Simulation summary

| Crystal | Space group | Case | Method | Remark | Result |
|---|---|---|---|---|---|
| monoclinic Ca1 O6 V2 | C2/m | interstitial Ca (Ca_i), growth conditions giving the lowest defect formation energy | r2SCAN with HSE06 band edges | further charges may be stable | E_f(q = +2, EF = E_VBM) -4.76 eV; E_f(q = +1, EF = E_VBM) -1.57 eV |
| tetragonal La2 Pd3 Sn4 Zn1 | P-4m2 | (100) surface plane, outermost layer LaPd2Sn2, subsurface LaPdZnSn2 | r²SCAN | - | workfunction 4.08 eV |
| monoclinic O9 Ti1 V3 | Cc | - | r2SCAN+U | - | formation enthalpy -2.53 eV per atom |
| Ag3AsS4 | Pmn21 | S on As's site, in the growth that favours it most | r2SCAN with HSE06 band edges | - | defect formation enthalpy with the Fermi energy at midgap 1.76 eV |
| Al1 N1 | - | vacancy-mediated Be diffusion on the Al sublattice, net charge -4 | HSE06 | The guest and the vacancy have formal charges of one sign, so they may repel, and be kept together only by the definition | (0 0 1) in-plane migration barrier 2.14 eV; highest TS energy among impurity hops 1.82 eV |
| rhombohedral Cd1 In1 Sb1 Te1 | R3m | C dopant on a Sb site (CSb) | HSE06 | - | (0/1-) CTL above the VBM 0.03 eV; (0/1-) CTL below the CBM 0.78 eV |
| tetragonal Hf2 Pd1 Sb3 | P-4m2 | W as a dilute alloying solute | r²SCAN | it replaces Hf; with a chemical potential of -1.07 eV for the replaced atom | solution energy referenced to the solute's elemental chemical potential 1.49 eV |
| orthorhombic Pd1 Sb1 Zr1 | Pnma | (210) surface plane, outermost layer Sb, subsurface Zr | r²SCAN | - | workfunction 4.16 eV |